When CaGaGe (P6_3/mmc) is calculated with r2SCAN meta-GGA, the formation enthalpy is -0.62 eV atom⁻¹. We ran r2SCAN meta-GGA on Ti4Mn3Pt (Im-3m) and found that its formation enthalpy is -0.36 eV atom⁻¹. We ran r2SCAN meta-GGA on CdNi (Fd-3m) and found that its formation enthalpy is -0.01 eV atom⁻¹. When YbPdSn2 (Cmcm) is calculated with r2SCAN meta-GGA, the formation enthalpy is -0.70 eV atom⁻¹. We ran r2SCAN meta-GGA on BaPd2Sn (Pnma) (no spin) and found that its formation enthalpy is -0.73 eV atom⁻¹. When CsDyO2 (P6_3/mmc) is calculated with r²SCAN+rVV10, the formation enthalpy is -2.99 eV atom⁻¹. When Cu9Mn3Sb7Sc2 (P-6) is calculated with r2SCAN meta-GGA, the formation enthalpy is -0.15 eV atom⁻¹. We ran r2SCAN meta-GGA on Br3KMg (Pnma) and found that its formation enthalpy is -1.84 eV atom⁻¹. We ran r2SCAN meta-GGA on B2BaS4 (Cc) and found that its formation enthalpy is -1.15 eV atom⁻¹. We ran r2SCAN meta-GGA on SnO2 (I-42d) and found that its formation enthalpy is -1.40 eV atom⁻¹. Experimentally, SnO2 (tetragonal, P42/mnm) has a formation enthalpy of -577.63 kJ/mol (298 K). When CoSi2Tm (Cmcm) is calculated with r2SCAN meta-GGA, the formation enthalpy is -0.75 eV atom⁻¹. When scheelite SrWO4 (I41/a) is calculated with r2SCAN meta-GGA, the formation enthalpy is -2.89 eV atom⁻¹. In experiments on SrWO4 (I41/a), the formation enthalpy is -1639.7 kJ/mol, or -2.8324 eV/atom (tetragonal, 298 K).